First-principles data

compound	space group	case	method	remark	result
PdZrAs2	P4/nmm	-	PBEsol	-	N(E) within ~0.2 eV of E_F 0.566 states/eV per atom
AsGa2Sb	No. 8	Ga-site Pb (site 4 of 8), on 1 of 24 sublattice sites	r²SCAN	-	length of lattice vector a 7.291 Å; b lattice parameter 4.209 Å; lattice parameter c 27.50 Å; average bond length at the dopant site (4 nearest neighbors) 2.814 Å; change in cell volume per atom 1.803 %
NbSe6Zr2	-	Se-site I (next to 1 Nb and 2 Zr) in a sheet, on 1 of 18 sublattice sites	r²SCAN	doubtful: the cells may differ in a second way, such as a distortion that only some of them made, so their differences needn't come from the stated change	ΔE_sub 0.32 eV
Al6CoFe5	No. 65	-	PET-OMat-S (machine-learned potential)	-	polycrystalline shear modulus in the Voigt-Reuss-Hill approximation 85.25 GPa; polycrystalline Young's modulus (Hill) 218.7 GPa; ν_VRH 0.283; isotropic aggregate V_P 6.936 km s⁻¹; transverse elastic wave velocity in the polycrystal 3.819 km s⁻¹; Debye characteristic temperature from elastic data 556.0 K